Task: estimate the ωB97X-D3(BJ) result for the post-reaction complex of the gas-phase protolysis Hf(CH₃O)₄ + HBr → Hf(CH₃O)₃Br + CH₃OH (singlet).
Answer: Hf-O bond length (bond that breaks during the reaction) 2.32 Å, Mayer bond order of the reaction's scissile Hf–O bond 0.31, H-Br bond length (bond that breaks during the reaction) 2.72 Å, Mayer bond order of the reaction's scissile H–Br bond 0.03, Hf–Br separation for the bond created by the reaction 2.60 Å and Mayer bond index of the Hf-Br bond that the reaction creates 0.79